First-principles data

fcc Rh(100) with one adsorbed Rh atom per cell, surface cell area 116 Å²
functional: r²SCAN
average bond distance from added rhodium atoms to neighbouring substrate rhodium atoms: 2.52 angstrom